First-principles data

At the r²SCAN level, cubic NpO2 (neptunium oxide) (No. 225) shows a shear modulus of 69.5 GPa and a modulus of elasticity in tension of 188 GPa.
At the r²SCAN level, tetragonal Cs3InH6 (cesium indium hydride) (No. 87) shows a ΔEf of -0.2 eV per atom.